DFT results

crystal  space group  case  theory  remark  result
(11$\bar{2}$0)-oriented Ni$_3$Pt$_2$Sn$_4$ surface  P3m1, no. 156  4.2 Å thick  DFT-HSE06  -  D(E) averaged from about 0.2 eV below to about 0.2 eV above E$_F$ 0.409 states/eV per atom
Au$_2$CaMg  -  thin film exposing the (10$\bar{1}$0) face, about 9 Å thick, orientation given in the ordered crystal's axes, with copper in place of the outermost gold  vdW-DF-C09  -  D(E) averaged from about 0.2 eV below to about 0.2 eV above E$_F$ 0.413 states/eV per atom
AgPdY$_2$  P4/mmm, no. 123  -  v2-sregTM  -  D(E) averaged from about 0.2 eV below to about 0.2 eV above E$_F$ 0.791 states/eV per atom; average Fermi velocity 4.687 10⁵ m/s
Fe$_2$Si$_2$U  I4/mmm, no. 139  -  DFT (LDA)  -  D(E) averaged from about 0.2 eV below to about 0.2 eV above E$_F$ 0.929 states/eV per atom; largest local magnetic moment (spin contribution) 0.000 μ_B
(010)-oriented Hf$_2$N$_6$ScZr$_3$ surface  C2/m, no. 12  9.6 Å thick  DFT-r2SCAN  -  D(E) averaged from about 0.2 eV below to about 0.2 eV above E$_F$ 0.409 states/eV per atom
Hf2SiAsTe2  P-4m2  sheet, 2 layers  MVS  -  D(E) averaged from about 0.2 eV below to about 0.2 eV above E$_F$ 0.198 states/eV per atom
DyFe4Si2 (dysprosium iron silicide)  P4_2/mnm  (100) surface, 10.4 Å film  DFT-PBEsol  -  D(E) averaged from about 0.2 eV below to about 0.2 eV above E$_F$ 1.585 states/eV per atom; degree of spin polarisation around E$_F$ -56.55 %; largest local magnetic moment (spin contribution) 4.777 μ_B
(110)-oriented FeTa$_2$V surface  Fm$\bar{3}$m, no. 225  8.7 Å thick  MS0  -  D(E) averaged from about 0.2 eV below to about 0.2 eV above E$_F$ 0.952 states/eV per atom
(110)-oriented CuMoTi$_2$ surface  P4/mmm, no. 123  8.9 Å thick  DFT-r2SCAN  -  D(E) averaged from about 0.2 eV below to about 0.2 eV above E$_F$ 0.963 states/eV per atom
(100)-oriented CaCu$_2$P$_2$ surface  P4/nmm, no. 129  4.0 Å thick  DFT-r2SCAN  -  D(E) averaged from about 0.2 eV below to about 0.2 eV above E$_F$ 0.410 states/eV per atom
FeMo$_2$Ta$_3$  P4/mmm, no. 123  -  DFT-HSE06  -  D(E) averaged from about 0.2 eV below to about 0.2 eV above E$_F$ 0.528 states/eV per atom; degree of spin polarisation around E$_F$ 14.75 %; largest local magnetic moment (spin contribution) 2.471 μ_B
(100)-oriented Al$_2$WZn surface  I$\bar{4}$m2, no. 119  5.5 Å thick  HSEsol  -  D(E) averaged from about 0.2 eV below to about 0.2 eV above E$_F$ 0.478 states/eV per atom
ScZrP2  P4/mmm  (110) surface, 5.2 Å film  LDA+SOC  -  D(E) averaged from about 0.2 eV below to about 0.2 eV above E$_F$ 0.381 states/eV per atom
V3Fe2  P4/mmm  (110) surface, 6.1 Å film  DFT-r2SCAN  doubtful  D(E) averaged from about 0.2 eV below to about 0.2 eV above E$_F$ 0.828 states/eV per atom; degree of spin polarisation around E$_F$ -5.54 %; largest local magnetic moment (spin contribution) 2.049 μ_B
CoAg2Al2  R3m  (11-20) surface, 8.4 Å film  DFT-PBEsol  -  D(E) averaged from about 0.2 eV below to about 0.2 eV above E$_F$ 0.648 states/eV per atom; degree of spin polarisation around E$_F$ -36.62 %; largest local magnetic moment (spin contribution) 1.415 μ_B
Co2GaAl  -  (110) film, about 8 Å thick  DFT-HSE06  -  D(E) averaged from about 0.2 eV below to about 0.2 eV above E$_F$ 0.323 states/eV per atom
(100)-oriented SSe$_5$Sn$_5$ surface  C2/m, no. 12  18.3 Å thick  HSE12s  -  D(E) averaged from about 0.2 eV below to about 0.2 eV above E$_F$ 0.306 states/eV per atom
(110)-oriented MoRu$_4$Ti$_5$ surface  P4/mmm, no. 123  8.6 Å thick  DFT-r2SCAN  -  D(E) averaged from about 0.2 eV below to about 0.2 eV above E$_F$ 0.824 states/eV per atom
TiCo3  R-3m  (0001) surface, 12.3 Å film  DFT-PBEsol  doubtful  D(E) averaged from about 0.2 eV below to about 0.2 eV above E$_F$ 1.264 states/eV per atom; degree of spin polarisation around E$_F$ -46.16 %; largest local magnetic moment (spin contribution) 1.308 μ_B
ZrIrPdAl  F-43m  (110) surface, 9.0 Å film  DFT-HSE06  -  D(E) averaged from about 0.2 eV below to about 0.2 eV above E$_F$ 0.458 states/eV per atom
Al$_2$NbTa$_2$  -  thin film exposing the (100) face, about 14 Å thick, orientation given in the ordered crystal's axes, with gallium in place of the outermost aluminum  optB88-vdW  -  D(E) averaged from about 0.2 eV below to about 0.2 eV above E$_F$ 0.626 states/eV per atom
(001)-oriented CaLaSi$_2$ surface  Cmcm, no. 63  9.8 Å thick  r2SCAN+D3(BJ)  -  D(E) averaged from about 0.2 eV below to about 0.2 eV above E$_F$ 0.498 states/eV per atom
In$_2$Pt  -  thin film exposing the (101) face, approx. thickness 11 Å, Ga instead of the outermost In  DFT-PBEsol  doubtful  D(E) averaged from about 0.2 eV below to about 0.2 eV above E$_F$ 0.470 states/eV per atom
platinum digermanide  Fm$\bar{3}$m, no. 225  -  DFT-r2SCAN  -  D(E) averaged from about 0.2 eV below to about 0.2 eV above E$_F$ 0.372 states/eV per atom; average Fermi velocity 8.085 10⁵ m/s
PtAu3  P-6m2  (11-20) surface, 8.4 Å film  DFT-r2SCAN  doubtful  D(E) averaged from about 0.2 eV below to about 0.2 eV above E$_F$ 0.386 states/eV per atom
Rh3Ni  I4/mmm  (100) surface, 3.7 Å film  optPBE-vdW  -  D(E) averaged from about 0.2 eV below to about 0.2 eV above E$_F$ 2.105 states/eV per atom; degree of spin polarisation around E$_F$ -16.99 %; largest local magnetic moment (spin contribution) 0.372 μ_B
Ag$_8$Au$_2$Zn  -  thin film exposing the (001) face, slab thickness of about 12 Å, surface indexed in the ordered cell  DFT-HSE06  -  D(E) averaged from about 0.2 eV below to about 0.2 eV above E$_F$ 0.229 states/eV per atom
Au$_6$MgPd  Fmmm, no. 69  -  DFT-HSE06  -  D(E) averaged from about 0.2 eV below to about 0.2 eV above E$_F$ 0.249 states/eV per atom
SrAuAs  P-6m2  -  DFT-PBEsol  -  D(E) averaged from about 0.2 eV below to about 0.2 eV above E$_F$ 0.162 states/eV per atom
(11$\bar{2}$0)-oriented SbSc$_2$Se surface  P$\bar{6}$m2, no. 187  9.8 Å thick  r2SCAN+SOC  -  D(E) averaged from about 0.2 eV below to about 0.2 eV above E$_F$ 0.477 states/eV per atom
Mo$_5$Ti$_3$  C2/m, no. 12  -  DFT-PBEsol  -  D(E) averaged from about 0.2 eV below to about 0.2 eV above E$_F$ 1.056 states/eV per atom; Hill shear modulus 62.06 GPa; VRH Young's modulus 169.5 GPa; Voigt-Reuss-Hill Poisson ratio ν$_{VRH}$ 0.366; speed of sound (longitudinal, polycrystalline) 5.894 km/s; polycrystalline transverse sound velocity 2.713 km/s
Np2Pd2In  P4/mbm  -  MGGAC  not the ground state  D(E) averaged from about 0.2 eV below to about 0.2 eV above E$_F$ 1.229 states/eV per atom; degree of spin polarisation around E$_F$ 57.97 %; largest local magnetic moment (spin contribution) 3.624 μ_B